Formula; Space group; System; Theory; Computed bandgap [eV]; experiment
tetragonal CdSc2S4; I-4; fixed CdAl2S4 cell; HSE03; 3.02; unstrained CdSc2S4 (spinel, Fd-3m): optical gap = 2.3 eV (optical absorption)
tetragonal AgInTe2; P-4m2; -; rev-vdW-DF2; 0.00; AgInTe2 (I-42d): band gap = 0.99 eV (300 K, indirect, absorption)
monoclinic CuCo2BiO4; C2/m; at 20 GPa; PBE+U; 0.00; -
tetragonal PbVO3; P4mm; antiferromagnetic order between adjacent (110) planes; PBE; 0.46; -